DFT results

Calculations on a (1 1 0)-oriented surface of orthorhombic lithium metasilicate (Li2SiO3) (space group No. 36) (9.3 Å film) with PBEsol+D3(BJ) (remark: doubtful: it includes the strain energy of another functional's geometry) yield a surface energy of 1.3 J m-2. Calculations on the (0 1 0) orthorhombic NbRbS3 surface (space group No. 36) (6.1 Å film) with optB88-vdW (remark: doubtful: it includes the strain energy of another functional's geometry) yield a surface energy of 0.3 J m-2. With PET-OMat-S (machine-learned potential), we obtain for the (110) surface of MgRhNiIn (space group F-43m) (8.8 Å film) a surface energy of 1.2 J m-2. Calculations on the (1 0 0) tetragonal PtMgBaGe2 surface (space group No. 119) (4.4 Å film) with r2SCAN+SOC (remark: doubtful: it includes the strain energy of another functional's geometry) yield a surface energy of 0.7 J m-2. With hybrid DFT (HSE06), we obtain for the (11-20) trigonal Al2MoZr3N2 surface (space group No. 156) (7.9 Å film) (remark: doubtful: it includes the strain energy of another functional's geometry) a surface energy of 1.8 J m-2. With hybrid DFT (HSE06), we obtain for the (0 0 1) monoclinic HgTl2Br4 surface (space group No. 12) (14.8 Å film) a surface energy of 0.0 J m-2. Calculations on the (1 1 0) tetragonal AuGeP2 surface (space group No. 122) (7.8 Å film) with PET-OMat-S (machine-learned potential) yield a surface energy of 0.5 J m-2. Calculations on the (1 0 1) tetragonal AuRu2Sc3 surface (space group No. 123) (12.3 Å film) with DFT-PBEsol yield a surface energy of 2.2 J m-2.